Calculated properties

compound  space group  system  method  E_form [eV per atom]  experiment
In6WO12  R-3  -  r²SCAN  -1.94  -
AlErGeO5  Pbam  -  HSE06  -2.88  -
AlRh2Si2  P-3m1  -  r²SCAN  -0.72  -
Ca2MgSi2O7  P-421m  -  HSE06  -3.08  formation enthalpy -3877.2 kJ/mol (akermanite, 298 K)
CuNb3O8  P2_1/c  -  r²SCAN  -2.57  -
CuDyOSe  P4/nmm  -  r²SCAN  -2.21  -
Cu2NiZn5  I4/mmm  -  r²SCAN+rVV10  -0.14  -
SrSnSb2  R-3m  -  r²SCAN+rVV10  -0.41  -
Cd7GeHg16Mg8S32  I-42m  -  HSEsol  -0.68  -
As6Pt4Sr  C2/c  -  r²SCAN  -0.77  -
LaSc3Te6  P21/c  -  r²SCAN+rVV10  -1.55  -
Ag16Be8Si8Te31S  P1  -  HSEsol  -0.25  -
BaCaMoO6Sr  F-43m  -  r²SCAN+rVV10  -2.98  -
AlGa2N3  Imm2  -  r²SCAN+rVV10  -1.02  -
AlBi11In20Se48  F222  -  HSEsol  -0.47  -
C24CuMg16  C2  spin-paired calculation  r²SCAN  0.21  -
Cr3O28P8VZn4  P1  -  r²SCAN+U  -2.32  -
TiF (titanium monofluoride)  Fm-3m  -  r²SCAN  -1.50  -
LiNbO3-type LiO3U  -  -  r²SCAN+U  -3.17  formation enthalpy -1522.3 kJ/mol (298.15 K)
Ag2In3Rb  Cmcm  -  r²SCAN  -0.15  -
CaIn2S4 (calcium indium sulfide)  Imma  -  r²SCAN  -1.21  -
2H-WTe2  P63/mmc  -  r²SCAN+D4  -0.09  WTe2 (Pmn21): formation enthalpy -38 kJ/mol (single crystal, 298.15 K, fluorine combustion calorimetry)
HfZr2N4  Cmcm  -  r²SCAN  -1.77  -
In2MgSe2Te2  P-3m1  -  HSE06+D3  -0.74  -